First-principles data

| Crystal | System | Functional | Remark | Result |
|---|---|---|---|---|
| a (110) superlattice of perovskite SrTiO3 and CaZrO3 | 1 and 1 cation planes in turn, stress-free, space group Ccc2, pseudocubic axes a ≤ b | GGA-PBEsol | not checked against measurements; the cell is polar, so this may be a frozen ferroelectric's response; omits the quantum motion that keeps real SrTiO3 non-polar | polarization P from ionic displacements and formal charges 27.9 μC/cm² |
| conversion of Ta(CH3CH(CH2)CH3)Cl4* to TaCl4* plus CH3CH(CH2)CH3* on the Al3Ta(110) slab terminated by aluminum | - | harmonic transition-state theory on optB88-vdW//rev-vdW-DF2 | the same calculation in rev-vdW-DF2 missed its lab check on barriers | 200 °C forward rate constant, log10(k/s⁻¹) 8.1; 300 °C forward rate constant, log10(k/s⁻¹) 8.9; 400 °C forward rate constant, log10(k/s⁻¹) 9.5 |
| amorphous SiO2 with 4.1 Si-CH3 groups/nm² | C atom (in a molecule with no bond to the surface; bonded to 2 H, O and C; one of 4 alike) of intact adsorbed Si(OEt)4, adsorption density 0.69 nm⁻² | PBEsol ΔSCF on r²SCAN+rVV10 geometries | its lab check passed, but had no case like this; one small patch, and a learned potential made the glass | C 1s binding energy (referenced to the vacuum level of the adsorbate-free surface, calibrated to one measured line) 290.92 eV |
| SiCl3CH3* → CH3* + SiCl3* on Si-terminated RhSi(011) (MnP-type, b < a < c) | - | RPBE//rev-vdW-DF2 | a structure isn't fully relaxed | ETS relative to the gas-phase reactant 1.95 eV |